tetragonal ZnBiNO (space group P4/nmm), at 12 GPa by PBEsol → median optical transition energy 4.255 eV
tetragonal La2BiAlO6 (space group I4/m) by SCAN+rVV10 → median optical transition energy 7.349 eV